At the HSE06 hybrid DFT level, the (V_Sn + Hᵢ) complex in tetragonal rutile tin dioxide (charge -2, spin 1/2, about C1 symmetry, nucleus: Sn with 6 O at 2.02 to 2.07 Å, 2.07 Å from the atom with the most spin) (remark: the isotropic part lacks core polarization) shows a principal ¹¹⁹Sn hyperfine value (smallest in size) of 223 MHz, a principal ¹¹⁹Sn hyperfine value (middle in size) of 231 MHz and a principal ¹¹⁹Sn hyperfine value (largest in size) of 244 MHz.